Computed values

| Compound | Symmetry | System | Functional | Remark | Result |
|---|---|---|---|---|---|
| Ge(100)-p(2×2) (bare surface, buckled dimers) | - | reaction AsH3 → AsH2* + H*, 1.28 nm² cell | optB88-vdW//r2SCAN+rVV10 | r2SCAN+rVV10 missed its lab check on barriers; a lower path may exist | ETS − EIS, with the adsorbed state as initial state (IS) 0.47 eV; transition-state energy referenced to the reactants at infinite separation -0.18 eV |
| tetragonal Co2CaSi2 | I4/mmm | - | PBEsol | not checked against measurements | specific Sharvin conductance, (001) plane 0.580 ×10¹⁵ S/m²; specific Sharvin conductance, (100) plane 0.465 ×10¹⁵ S/m²; specific Sharvin conductance, (110) plane 0.458 ×10¹⁵ S/m²; specific Sharvin conductance, (101) plane 0.487 ×10¹⁵ S/m²; specific Sharvin conductance, (111) plane 0.466 ×10¹⁵ S/m²; ballistic conductance per area, mean over all planes 0.504 ×10¹⁵ S/m² |
| amorphous Al2O3 surface with OH at an areal density of 7.2 nm⁻² | - | F atom (bonded to C, and to Al of the surface) of intact adsorbed CH2F2, coverage 0.90 per nm² | r2SCAN+rVV10 | one small patch, and a learned potential made the glass; the surface is metastable, as it has a lower form | F-C bond distance 1.41 Å; fluorine–aluminum bond distance to the surface 2.16 Å; height h above the top non-H atom of the adsorbate-free slab 0.0 Å |
| Mo at the (10-13)[1-210] symmetric tilt grain boundary in hcp Ru | - | substituting on the most open Ru site, one solute atom per 0.67 nm² | r²SCAN | this method missed its lab check | solute segregation energy, referenced to a substitutional site in bulk Ru (negative values favour segregation) -0.27 eV |